DFT results

| crystal | space group | system | theory | remark | result |
|---|---|---|---|---|---|
| clean (110) surface of tantalum | - | surface Ta atom (bonded to 10 Ta, and to O and 2 C of the adsorbate; 0.1 Å above the adsorbate-free surface's top heavy atom) beside intact adsorbed acetylacetone (enol), coverage 0.81 × 10¹⁴ cm⁻² | PBEsol ΔSCF on r2SCAN+rVV10 geometries | its lab check passed, but had no case like this | binding energy of the Ta 4f7/2 photoemission line (zero at the Fermi level, calibrated using one measured line) 22.30 eV; Ta 4f7/2 BE shift from the substrate signal 0.73 eV |
| ordered AlSb0.125As0.875 | No. 216 | aluminum-site cadmium, ordered-alloy host, Wyckoff position 16e, coordinated by 3 As and 1 Sb (mean bond length 2.49 Å), elemental reservoirs | r2SCAN with HSE06 band edges | not checked against measurements | defect formation enthalpy with the Fermi energy at midgap 1.40 eV; defect charge state q (E_F at midgap) -1 e |
| rock-salt magnesium monoxide | - | boron–vacancy complex (B_{Mg}–V_{O}), charge 0, spin 1/2, about Cs symmetry, nucleus: O with 6 Mg at 2.09 to 2.18 Å, 4.55 Å from the atom with the most spin, mean of 2 alike | r2SCAN on HSE06 geometries | - | ¹⁷O quadrupole coupling constant -0.54 MHz; integrated spin magnetization in the atom's Voronoi volume 0.012 electrons |
| OH⁻-mediated Si–O bond scission in the SiO2 model cluster Si(OSiH3)F2-OSiH3 in water | - | microsolvated with 1 extra H2O, 1 mol·L⁻¹ etchant, associative (via adduct) | LC-ωPBE-D3(BJ)/SMD//B3LYP-D4 | this method missed its lab check; with so few waters the separated reactants lie too high, so the etchant seems too reactive | Gibbs free energy of association of the separated reactants into the reactant complex at 25 °C 27.9 kJ mol⁻¹; relative Gibbs energy of the intermediate adduct (25 °C, separated reactants taken as zero) -80.1 kJ mol⁻¹; ΔG(TS2, Si–O cleavage + H transfer) vs. separated reactants at 25 °C -12.4 kJ mol⁻¹; free energy of the product complex with respect to the isolated reactants at 25 °C -70.0 kJ mol⁻¹ |
| monoclinic HfO2(001) surface after amination, with 3.8 bridging NH2 per nm² and 3.8 bridging OH per nm² | - | band of the symmetric N-H stretch of weakly hydrogen-bonded NH2 bonded to two Hf (2 modes per cell) at the reacting site after the step N-H* + HfCl4 → N-HfCl3* + HCl, supercell cross-section 1.1 nm² | DFT (PBEsol) | not checked against measurements; the product may have lower forms | infrared intensity per cell for polarization perpendicular to the surface 22 km/mol |
| beta-Ga2O3 | C2/m | Ca on Ga's site next to Fe on Ga's site, charge +1, spin 3/2, on the Ga site with 6 O at a mean 2.00 Å and the Ga site with 6 O at a mean 2.00 Å, about C1 symmetry, nucleus: O with 1 Fe at 1.83 Å and 2 Ga at 1.90 to 2.02 Å, 1.83 Å from the atom with the most spin | hybrid DFT (HSE06) | the ground state is unsure | p contribution to the site's PAW-sphere spin magnetisation 0.018 electrons |
| columbium carbide | No. 225 | rhenium diffusing by the vacancy mechanism, substitutional on the Nb site, paired with a Nb vacancy, chemical potentials limited by the elemental phases or spontaneous vacancy formation, competing compounds neglected | DFT (r2SCAN) | this method missed its lab check; diffusion in real samples may be far faster | Q with thermal equilibrium vacancies (Nb-rich limit) 7.16 eV; Q with thermal equilibrium vacancies (C-rich limit) 7.10 eV |
| dititanium nitride | No. 136 | interstitial chlorine diffusion, kick-out geometry at rest (Cl replaces N, which is ejected), at the highest saddle point of 3D diffusion, 6 nearest-neighbour Ti, N host atoms relaxed off their sites | DFT (r2SCAN) | - | net Bader charge of chlorine -1.57 e; volume of the Cl atom's Bader basin 17.2 Å3 |